| Formula | Symmetry | System | Functional | Remark | Result |
|---|---|---|---|---|---|
| Cu7P | Fm-3m, no. 225 | - | HSE06 | - | density of states within about 0.4 eV of the Fermi level 0.173 states/eV per atom |
| NbRu3Si2 | P4/mmm, no. 123 | - | LDA | doubtful | density of states within about 0.4 eV of the Fermi level 0.566 states/eV per atom |
| Cs3RbF8 | Immm, no. 71 | - | BEEF-vdW | - | density of states within about 0.4 eV of the Fermi level 0.664 states/eV per atom |
| Y2Ir3CoGa4 | P-4m2, no. 115 | neutral iridium vacancy defect (4-fold site), 30-atom simulation cell | WC | - | density of states within about 0.4 eV of the Fermi level 0.588 states/eV per atom |
| LaIrPdAs2 | P4/nmm, no. 129 | - | r2SCAN | - | density of states within about 0.4 eV of the Fermi level 0.418 states/eV per atom |
| UFe2P2 | I4/mmm, no. 139 | - | r2SCAN | doubtful | density of states within about 0.4 eV of the Fermi level 0.668 states/eV per atom; spin polarisation near the Fermi level -42.35 %; largest spin moment on one atom 2.144 μB |
| Ta4W8PS19Se4 | P1 | - | r2SCAN | - | density of states within about 0.4 eV of the Fermi level 0.384 states/eV per atom |
| Nb4AlC3 | P63/mmc | Sn substituting for Al, 12.5% Sn | HSE12s | - | density of states within about 0.4 eV of the Fermi level 0.272 states/eV per atom |
| Nb3Te4 | P63/m, no. 176 | niobium-site manganese, 1 out of 18 | PBEsol | - | density of states within about 0.4 eV of the Fermi level 0.446 states/eV per atom; spin polarisation near the Fermi level 0.03 %; net spin moment of the cell 2.304 μB; largest spin moment on one atom 2.876 μB |
| cubic CuRh2O4 | - | oxygen-site sulfur, 1 out of 16 | HSE06 | - | density of states within about 0.4 eV of the Fermi level 0.010 states/eV per atom; net spin moment of the cell 4 μB; largest spin moment on one atom 0.723 μB |
| Pt8PdAl2 | C2/m | - | WC | - | density of states within about 0.4 eV of the Fermi level 0.727 states/eV per atom |
| Ba2In3Ga4Sn | P-4m2, no. 115 | - | r2SCAN+D3(BJ)-ATM+SOC | - | density of states within about 0.4 eV of the Fermi level 0.312 states/eV per atom |